{"compound": "Ni2Pd2Zn3", "space_group": "R-3m, rhombohedral", "method": "DFT-r2SCAN", "unscreened Drude plasma energy [eV]": 5.19, "unscreened plasma energy (minimum over polarisation directions) [eV]": 4.96, "lowest plasmon energy ħω_pl [eV]": 12.49, "quasi-static Q_LSPR (−ε1/ε2) at 633 nm": 0.48, "fraction of incident sunlight absorbed by an opaque specimen [%]": 36, "daylight transmittance of a 10 nm film [%]": 29}
{"compound": "Mg2Rh3Sn", "space_group": "P-3m1, trigonal", "method": "DFT-r2SCAN", "unscreened Drude plasma energy [eV]": 4.52, "unscreened plasma energy (minimum over polarisation directions) [eV]": 3.78, "lowest plasmon energy ħω_pl [eV]": 17.48, "quasi-static Q_LSPR (−ε1/ε2) at 633 nm": 0.12, "fraction of incident sunlight absorbed by an opaque specimen [%]": 43, "daylight transmittance of a 10 nm film [%]": 26}
{"compound": "B4MgMo", "space_group": "Immm, orthorhombic", "method": "DFT-r2SCAN", "unscreened Drude plasma energy [eV]": 3.99, "unscreened plasma energy (minimum over polarisation directions) [eV]": 2.74, "quasi-static Q_LSPR (−ε1/ε2) at 633 nm": 0.11, "fraction of incident sunlight absorbed by an opaque specimen [%]": 46, "daylight transmittance of a 10 nm film [%]": 42, "hyperbolic bandwidth [eV]": 0.00}
{"compound": "ErAl", "space_group": "Pbcm", "method": "DFT-r2SCAN", "unscreened Drude plasma energy [eV]": 2.41, "unscreened plasma energy (minimum over polarisation directions) [eV]": 1.76, "lowest plasmon energy ħω_pl [eV]": 14.19, "quasi-static Q_LSPR (−ε1/ε2) at 633 nm": 0.19, "fraction of incident sunlight absorbed by an opaque specimen [%]": 41, "daylight transmittance of a 10 nm film [%]": 25}
{"compound": "Sn3Sr4Tl", "space_group": "Pmm2, orthorhombic", "method": "DFT-r2SCAN", "unscreened Drude plasma energy [eV]": 2.17, "unscreened plasma energy (minimum over polarisation directions) [eV]": 0.67, "lowest plasmon energy ħω_pl [eV]": 10.67, "fraction of incident sunlight absorbed by an opaque specimen [%]": 57, "daylight transmittance of a 10 nm film [%]": 24, "hyperbolic bandwidth [eV]": 0.45}
{"compound": "Ag4In8La", "space_group": "I4/mmm, tetragonal", "method": "DFT-r2SCAN", "unscreened Drude plasma energy [eV]": 4.83, "unscreened plasma energy (minimum over polarisation directions) [eV]": 4.56, "lowest plasmon energy ħω_pl [eV]": 10.83, "quasi-static Q_LSPR (−ε1/ε2) at 633 nm": 0.70, "fraction of incident sunlight absorbed by an opaque specimen [%]": 25, "daylight transmittance of a 10 nm film [%]": 16}
{"compound": "Cu2InLaSn", "space_group": "P4/nmm, tetragonal", "method": "DFT-r2SCAN", "unscreened Drude plasma energy [eV]": 4.88, "unscreened plasma energy (minimum over polarisation directions) [eV]": 4.33, "lowest plasmon energy ħω_pl [eV]": 12.76, "fraction of incident sunlight absorbed by an opaque specimen [%]": 43, "daylight transmittance of a 10 nm film [%]": 30, "hyperbolic bandwidth [eV]": 0.00}
{"compound": "Ag5Ga3", "space_group": "Immm, orthorhombic", "method": "DFT-r2SCAN", "unscreened Drude plasma energy [eV]": 6.69, "unscreened plasma energy (minimum over polarisation directions) [eV]": 5.72, "lowest plasmon energy ħω_pl [eV]": 11.60, "quasi-static Q_LSPR (−ε1/ε2) at 633 nm": 1.0, "fraction of incident sunlight absorbed by an opaque specimen [%]": 23, "daylight transmittance of a 10 nm film [%]": 22}